At the MACE-MPA-0 (machine-learned potential) level, Cu6TaVTe8 (P-4m2) ((110) in-plane biaxial strain of +2%) shows an energy relative to the unstrained cell of 3.950 meV/atom and a mean in-plane stress, positive in tension of 1.150 GPa.
According to HSE03, In2GaAlAs4 (R3m) has a calculated band gap of 0.61 eV.